| Formula | Symmetry | Case | Method | Remark | Result |
|---|---|---|---|---|---|
| GaAl3Sb4 | P3m1 | - | TASK | - | calculated band gap 1.24 eV |
| Ta2V2WFe | P4mm | - | PBEsol | - | bulk modulus 229 GPa |
| SrCaPt3Zn | R3m | at 10 GPa | PBEsol | without LO-TO splitting | highest zone-center phonon 273 cm-1 |
| LiTaRuPb | F-43m | - | PBEsol | - | calculated band gap 0.79 eV |
| Sr2ScBiO6 | I4/m | - | r2SCAN | - | density 6.316 g/cm³; mean distance to the nearest neighbour 2.188 Å; lattice constant a 5.756 Å; lattice constant c 8.334 Å; mean distance from the Bi site to its 6 nearest neighbours 2.085 Å |
| CdZn2SSe2 | Cm | +3% uniaxial strain along [100], other dimensions held | PBEsol | - | calculated band gap 0.83 eV |
| In3AlSb3As | Pmm2 | - | PBEsol | - | volume 31.3 Å³/atom |
| Fr2MoOBr5 | I4mm | on the lattice of Fr2MoOCl5 | TPSS | - | calculated band gap 0.77 eV |